compound  symmetry  functional  result  experimental value
ScHfSi  Ima2  DFT-r2SCAN  total magnetic moment per atom 0.00 μB per atom  -
CaMnGe  Pnma  DFT-r2SCAN  mass per unit volume 4.42 g/cm^3; energy above the convex hull of competing phases 40 meV per atom; atomization energy per atom 3.64 eV/atom  -
arsenolite (arsenic trioxide)  -  DFT-r2SCAN  shear modulus of elasticity 8 GPa; Young's modulus E 18 GPa  As4O6 (amorphous): shear modulus 4.5 GPa, Young's modulus 11.9 GPa
Ba2NdTi3H3O6  No. 194  DFT-r2SCAN  shear modulus of elasticity 59 GPa; Young's modulus E 155 GPa  -
Ba2V3(BF4)F18  No. 146  DFT-HSE06  total magnetic moment per atom 0.00 μB per atom  -
TiMnSi4  F222  DFT-r2SCAN  mean atomic volume 12.8 Å³ per atom  -
francium potassium arsenide (FrK2As)  No. 225  DFT-r2SCAN  mass per unit volume 4.25 g/cm^3; energy above the convex hull of competing phases 24 meV per atom  -
Nb5Ga3 intermetallic  No. 140  DFT-PBEsol  bulk modulus B 180 GPa  -
CdGaTe2I  Cm  DD-RSH-CAM with spin-orbit coupling  calculated Eg 2.09 eV  -
NaFeMoO5  P3m1  r2SCAN+U  maximum on-site magnetic moment 3.85 Bohr magnetons; Js 0.00 T; ferromagnetic stabilization energy relative to the lowest competing magnetic order -195 meV per magnetic atom  -
Mg4(BH4)(BO3)2F  C2  DFT-HSE06  calculated minimum direct band gap 6.90 eV  -
calcium magnesium copper arsenide (CaMgCu2As2)  No. 166  HSE06 under pressure (with r2SCAN's cells and pressures)  volume deformation potential aV of the smallest direct HSE06 gap -4.42 eV  -
CaMgSe2  R-3m  derived from diffusion Monte Carlo on cohesion (with LDA's fixed nodes) and from the RPA on formation and cohesion (on r2SCAN's orbitals)  RPA underbinding in the cohesive energy 0.25 eV/atom  -
wurtzite LiBr  P63mc  the relaxation of a second structure type (r2SCAN)  DFT band gap of the zinc-blende phase 5.65 eV  -
CoRhBi intermetallic  No. 119  r2SCAN+rVV10  mean atomic volume 18.5 Å³ per atom  -
zinc-blende beryllium selenide  No. 216  DFT-r2SCAN  mean atomic volume 17.2 Å³ per atom  -